First-principles data

crystal  case  functional  remark  strongest-binding-site segregation energy, relative to the most stable site in bulk Mo (negative if bound) [eV]
Ti at the Σ5 (001) twist grain boundary in bcc Mo  1.01 solute atoms per nm²  RPBE  the same calculation in r2SCAN missed its lab check; the solute's site lies off the boundary plane  0.12